Simulation summary

r²SCAN gives a thin film exposing the (110) face of Cu4 Ru1 Y5 (around 7 angstroms thick, outermost copper swapped out for gold) a density of states N(E) averaged over approximately EF ± 0.2 eV of 0.736 states/eV per atom. HSE gives As1 Mn1 S4 (C2/m) a density of states N(E) averaged over approximately EF ± 0.2 eV of 0.133 states/eV per atom, a DOS spin polarization near EF of -21.19 % and a highest spin magnetic moment among all atomic sites of 3.169 μ_B. HSE predicts that the Co5 Ge3(101̄1) surface (P6₃/mcm) (7.4 Å slab) has a density of states N(E) averaged over approximately EF ± 0.2 eV of 0.147 states/eV per atom, a DOS spin polarization near EF of 93.67 % and a highest spin magnetic moment among all atomic sites of 1.889 μ_B. HSE gives the Pt3 Ti2 Zn2(0001) surface (R3̄m) (13.2 Å slab) a density of states N(E) averaged over approximately EF ± 0.2 eV of 0.311 states/eV per atom.